According to r2SCAN, Mn6NiSnZn (Imm2, no. 44) has a ρ of 7.23 g/cm^3, an energy relative to competing phases of 32 meV atom⁻¹, a cohesive energy of 3.28 eV atom⁻¹ and a total density of states (TDOS) at E_F of 0.44 per eV per atom.
According to r2SCAN, Be2Co13Mn3Si2 (P4/mmm, no. 123) has a misfit strain for the best symmetry-preserving match to Si(001) of 2.3 %, an epitaxial strain on Si(001) (best simple symmetry-preserving lattice match) of 2.3 % and a misfit strain for the best simple lattice match to Si(001) of 2.3 %.
At the r2SCAN level, Pr2CBr (P63/mmc) shows an average volume per atom of 24 Å³/atom.
At the r2SCAN level, Pt2MnAl (I4/mmm) shows a misfit strain for the best symmetry-preserving match to Si(001) of 4.4 %, a smallest commensurate supercell area on Si(001) with at most 2% strain of 133 Å², an epitaxial strain on Si(001) (best simple symmetry-preserving lattice match) of 4.4 % and a misfit strain for the best simple lattice match to Si(001) of 4.4 %.
At the r2SCAN level, CmNiSnH2 (P63/mmc) shows a computed band gap of 0.0 eV.
As measured, F3FeRb (phase not stated) has a saturation moment per atom of 0.103 μB (1.46 K, weak spontaneous moment). At the r²SCAN+U level, F3FeRb (Cmmm, no. 65) shows a magnetic moment of 0.0 μB/atom.
According to r2SCAN, CsCl-type IrLu (partner: sapphire(0001)) has a r2SCAN-calculated adhesion work of the interface with (0001) sapphire of 1.36 J/m2, a wetting ratio on sapphire(0001) (r2SCAN) of 0.37 and a specific interfacial energy with the (0001) face of α-alumina calculated using r2SCAN of 2.34 J/m2.
According to HSE06, B2O6ThZn (P-4n2, no. 118) has a computed direct band gap of 5.91 eV.
According to r2SCAN, Co2FeSi (Fm-3m, no. 225) has a ρ of 7.63 g/cm^3, an energy relative to competing phases of -54 meV atom⁻¹, a cohesive energy of 5.11 eV atom⁻¹ and a total density of states (TDOS) at E_F of 0.17 per eV per atom.
At the r²SCAN+U level, Cl2KMn (P4/mmm, no. 123) shows a largest atomic magnetic moment of 4.59 Bohr magnetons, a saturation magnetisation μ_0M_s of 0.00 T and an E(lowest non-FM order) − E(FM) of -67 meV per magnetic atom.
According to r2SCAN, BrCSc2 (R3m, no. 160) has an average volume per atom of 17 Å³/atom.
Experiment gives LiF (Fm-3m) a band gap of 13.6 eV (direct, at zone centre). At the HSE06 level, LiF (R-3m) shows a computed direct band gap of 11.51 eV.